DFT results

Crystal, Symmetry, Theory, Result
rhombohedral ordered InAs₀.₈Sb₀.₂, "R3m, No. 160", DFT-LDA, elastic tensor component C44 23.17 GPa; Hill-averaged Poisson ratio 0.303; empirically predicted hardness H_V 3.846 GPa; polycrystalline longitudinal sound velocity 3.962 km s⁻¹; transverse wave speed c_T in a polycrystalline solid 2.108 km s⁻¹; elastic Debye temperature θ_D 228.7 K
tetragonal Rb₂MoCl₄Br₂, "I4/mmm, No. 139", PET-OMat-S (machine-learned potential), elastic tensor component C44 5.47 GPa; Hill-averaged Poisson ratio 0.308; polycrystalline longitudinal sound velocity 2.179 km s⁻¹; transverse wave speed c_T in a polycrystalline solid 1.148 km s⁻¹; elastic Debye temperature θ_D 120.4 K
cubic PtAgZn₂, "Fm3̄m, No. 225", DFT (PBEsol), "elastic tensor component C44 79.88 GPa; direction-averaged Drude plasma frequency 8.373 eV; product of resistivity and electron mean free path, averaged over directions 8.168 10⁻¹⁶ Ω m²; Hill-averaged Poisson ratio 0.409"
trigonal Mg₃Hg₂ZnS₆, "P3m1, No. 156", PET-MAD-S 1.6 (machine-learned potential), elastic tensor component C44 16.85 GPa; Hill-averaged Poisson ratio 0.354; polycrystalline longitudinal sound velocity 4.401 km s⁻¹; transverse wave speed c_T in a polycrystalline solid 2.092 km s⁻¹; elastic Debye temperature θ_D 245.4 K
trigonal TaCo₂Sb₂, "P3̄m1, No. 164", PET-OMat-S (machine-learned potential), elastic tensor component C44 1.57 GPa; Hill-averaged Poisson ratio 0.240
rhombohedral GaAl₃P₂Bi₂, "R3m, No. 160", SevenNet-0 (machine-learned potential), elastic tensor component C44 16.33 GPa; Hill-averaged Poisson ratio 0.329; polycrystalline longitudinal sound velocity 3.712 km s⁻¹; transverse wave speed c_T in a polycrystalline solid 1.875 km s⁻¹; elastic Debye temperature θ_D 210.1 K
rhombohedral In₆AlSb₇, "R3m, No. 160", DFT (PBEsol), elastic tensor component C44 19.03 GPa; Hill-averaged Poisson ratio 0.291; empirically predicted hardness H_V 3.227 GPa; polycrystalline longitudinal sound velocity 3.628 km s⁻¹; transverse wave speed c_T in a polycrystalline solid 1.971 km s⁻¹; elastic Debye temperature θ_D 202.5 K
Hg8S7Se, P3m1, Stillinger-Weber (force field), elastic tensor component C44 21.13 GPa; Hill-averaged Poisson ratio 0.342; polycrystalline longitudinal sound velocity 3.540 km s⁻¹; transverse wave speed c_T in a polycrystalline solid 1.736 km s⁻¹; elastic Debye temperature θ_D 197.3 K
CoIrGe2Si2, R-3m, PET-OMat-S (machine-learned potential), elastic tensor component C44 50.09 GPa; Hill-averaged Poisson ratio 0.386; polycrystalline longitudinal sound velocity 4.823 km s⁻¹; transverse wave speed c_T in a polycrystalline solid 2.082 km s⁻¹; elastic Debye temperature θ_D 282.0 K
CaNiRuSi2, I-4m2, MACE-MPA-0 (machine-learned potential), elastic tensor component C44 60.97 GPa; Hill-averaged Poisson ratio 0.278; polycrystalline longitudinal sound velocity 5.929 km s⁻¹; transverse wave speed c_T in a polycrystalline solid 3.288 km s⁻¹; elastic Debye temperature θ_D 430.2 K
tetragonal Ca₄GaSn, "P4/mmm, No. 123", PET-MAD-S 1.6 (machine-learned potential), elastic tensor component C44 11.80 GPa; Hill-averaged Poisson ratio 0.269; polycrystalline longitudinal sound velocity 4.160 km s⁻¹; transverse wave speed c_T in a polycrystalline solid 2.339 km s⁻¹; elastic Debye temperature θ_D 237.2 K
rhombohedral Zn₂CdTeO₆, "R3, No. 146", SevenNet-l3i5+D3(BJ) (machine-learned potential), elastic tensor component C44 31.72 GPa; Hill-averaged Poisson ratio 0.368; polycrystalline longitudinal sound velocity 5.489 km s⁻¹; transverse wave speed c_T in a polycrystalline solid 2.506 km s⁻¹; elastic Debye temperature θ_D 368.7 K